{"formula": "OH-covered a-InGaZnO₄ with 6.9 OH sites per nm²", "case": "reaction O-H* + Sn(OMe)4 → O-Sn(OMe)3* + MeOH (first ligand exchange), simulation box cross-sectional area: 1.16 nm2", "xc": "HSE06-D3(BJ)//r2SCAN+rVV10", "remark": "not checked against measurements; one patch of a glass that a learned potential made", "adsorption energy E_ads of the reactant (negative = exothermic) [eV]": -2.88, "reaction energy from separated reactants to separated products [eV]": -1.81, "ΔE from infinitely separated reactants to infinitely separated products for the best of the sites tested [eV]": -2.06, "reaction energy ΔE_r before product desorption, referenced to the separated reactants [eV]": -2.62, "energy cost of releasing the product molecule from the surface into the gas phase [eV]": 0.82}
{"formula": "hydroxyl-covered monoclinic HfO₂(1̄11) with OH densities of 2.3 nm⁻² (terminal) and 2.3 nm⁻² (bridging)", "case": "surface Hf atom (bonded to 6 O, and to Cl of the adsorbate; 1.8 Å below the adsorbate-free surface's top heavy atom; one of 2 alike) beside intact adsorbed GaCl3, at a coverage of 0.76/nm²", "xc": "r2SCAN on r2SCAN+rVV10 geometries", "initial-state Bader charge of Hf (no core hole) [e]": 2.64, "Bader charge of Hf with the core hole (hole charge included) [e]": 2.77, "range of initial-state Hf 4f7/2 core-level shifts among like atoms (max − min) [eV]": 0.10}
{"formula": "amorphous indium zinc oxide with an atomic In:Zn ratio of 2:1", "case": "In atom (bonded to 6 O; to 5 O without the defect; 3.83 Å from the defect) at interstitial H (charge -1; as H on metal; nearest metals In at 1.8 Å, In at 1.9 Å, Zn at 2.6 Å, In at 3.2 Å and Zn at 3.5 Å)", "xc": "HSE06 on r2SCAN geometries", "remark": "such values missed their lab check, which had only other elements; a learned potential made the glass; usually not the lowest form at this charge", "¹¹⁵In nuclear quadrupole coupling constant (C_Q) [MHz]": -127}
{"formula": "a free-standing (100) film of 6 cation layers cut from polar orthorhombic (Pca21) ZrO2", "case": "polar axis c, 1×2 cell, bare, doped with 1 Ca for Zr and 1 O vacancy per 51 Å² cell, dopants in the second cation layer", "xc": "r2SCAN+rVV10", "remark": "this method missed its lab check; the doped film is only metastable with the dopants in the middle; includes a rearrangement of a face with the dopants in the middle", "E(Ca at site) − E(Ca at mid-film), negative if favorable [eV per Ca]": -0.302}
{"formula": "elementary step SiH₂I₂* → SiHI₂* + H* on NiSi(111) (Ni/Si termination, Cl precoverage 6.9 nm⁻²)", "case": "slab area 1.16 × 10⁻¹⁴ cm² per cell", "xc": "harmonic transition-state theory on r2SCAN+rVV10//rev-vdW-DF2", "remark": "the same calculation in rev-vdW-DF2 missed its lab check on clean surfaces' barriers", "log10 of the unblocked reaction probability per gas-surface encounter at 300 °C (no blocking by the layer)": -7.4}
{"formula": "initially bare anatase TiO2(001), after adsorbing 0.8 HCl per nm²", "case": "1.28 nm² cell", "xc": "HSE06//r2SCAN+rVV10", "remark": "a rebuilt layer, which a real surface needn't reach; the starting surface has a lower form", "valence band maximum of the slab's upper half relative to vacuum [eV]": -8.16, "lowest unoccupied eigenvalue of the upper half of the slab, aligned to the vacuum level [eV]": -4.57}
{"formula": "amorphous Si2N2O with 1.7 NH2, 3.4 OH and 3.4 NH per nm²", "case": "C atom (bonded to O and 2 C) of intact adsorbed hexafluoroacetylacetone (enol), coverage 0.85 per nm²", "xc": "r2SCAN ΔSCF on r2SCAN+rVV10 geometries", "remark": "not checked against measurements; one small patch, and a learned potential made the glass; the surface is metastable, as it has a lower form; at best metastable, as a reacted form is lower", "relative C 1s binding energy (zero at C bonded to O and 2 C in Hhfac vapour, 1.23, 1.43 and 1.54 Å from the neighbouring heavy atoms) [eV]": -2.40, "initial-state part of the C 1s shift (relative to C bonded to O and 2 C in gaseous Hhfac, 1.23, 1.43 and 1.54 Å from its heavy neighbours) [eV]": -1.29, "final-state (screening) part of the C 1s shift (relative to C bonded to O and 2 C in gaseous Hhfac, 1.23, 1.43 and 1.54 Å from its heavy neighbours) [eV]": -1.11}
{"formula": "adsorbate-free Ru (0001) facet", "case": "C atom (bonded to H, 2 C and Pt) of intact adsorbed Pt(MeCp)Me3, at a coverage of 0.99/nm²", "xc": "PBEsol ΔSCF on r2SCAN+rVV10 geometries", "remark": "not checked against measurements; partly dissociated, with a bond stretched by over 18%; at best metastable, as a reacted form is lower", "core-level C 1s binding-energy shift (relative to C bonded to H, 2 C and Pt in gaseous Pt(MeCp)Me3, 1.41, 1.43 and 2.33 Å from its heavy neighbours, after adding the adsorbate-free surface's work function) [eV]": -1.21}
{"formula": "near-interface V_O at the 4H-SiC(0001)/Al₂O₃ interface", "case": "0.8 Å into the a-Al₂O₃ from interface 1, (0001) Si face of 4H-SiC in contact with Al₂O₃", "xc": "TASK", "remark": "one site in one model; one charge is only metastable; the glass itself may hold the carrier; includes a wider rearrangement of the stack; the same calculation in HSE06 missed its lab check", "0/-2 CTL referenced to the 4H-SiC VBM [eV]": 3.67}
{"formula": "MoP", "sg": "#187", "case": "solute Cr atoms, element-rich limits at μ_i = μ_i(pure element) or where a vacancy formation energy reaches zero, other compounds neglected", "xc": "PBEsol on r2SCAN geometries", "remark": "not checked against measurements", "activation energy for interstitial diffusion at equilibrium under Mo-rich conditions, referenced to the most stable site [eV]": 5.32, "activation energy for interstitial diffusion at equilibrium under P-rich conditions, referenced to the most stable site [eV]": 6.85}
{"formula": "NiAl", "sg": "Pm-3m", "case": "randomly placed Si atoms on Al sites, 11.8 per 100 lattice sites, or 24% of the Al sites", "xc": "DFT (PBEsol)", "typical nearest-neighbor distance d(Si–Si) [angstrom]": 2.94, "typical shortest Si–Al distance for each Si atom [angstrom]": 2.81, "typical shortest Si–Ni distance for each Si atom [angstrom]": 2.36, "typical nearest-neighbor distance d(Al–Al) [angstrom]": 2.80, "typical shortest Al–Ni distance for each Al atom [angstrom]": 2.45, "typical nearest-neighbor distance d(Ni–Ni) [angstrom]": 2.73}
{"formula": "PRuTi", "sg": "#189", "xc": "r2SCAN + SOC + Boltzmann transport", "remark": "the same calculation in r2SCAN missed its lab check; the lattice has imaginary phonons at 295 K in one or more functionals; the mean free path is too short for Boltzmann transport to be reliable", "ρ_a(373 K), phonon-limited [μΩ cm]": 1280, "phonon-limited electrical resistivity along c at 373 K [μΩ cm]": 305, "orientationally averaged phonon-limited resistivity at 373 K [μΩ cm]": 620}